Computed values

HSE06 run on alpha-Al2O3 (R-3c), Ca on Al's site next to F on O's site, charge +1, spin 1/2, about C1 symmetry, nucleus: Al with 6 O at 1.80 to 2.17 Å, 2.17 Å from the atom with the most spin (remark: the isotropic part lacks core polarization) finished: isotropic ²⁷Al HFCC = -23.4 MHz, b(²⁷Al) = (A∥ − A_iso)/2 = 0.47 MHz
HSE06 run on wurtzite aluminum nitride (P63mc, No. 186), vacancy–Mg defect pair (V(N)–Mg(Al)), charge +1, spin 1/2, about Cs symmetry, nucleus: Al with 4 N at 1.87 to 1.92 Å, 2.98 Å from the atom with the most spin, mean of 2 alike (remark: the isotropic part lacks core polarization) finished: isotropic ²⁷Al HFCC = 6.82 MHz, b(²⁷Al) = (A∥ − A_iso)/2 = 0.56 MHz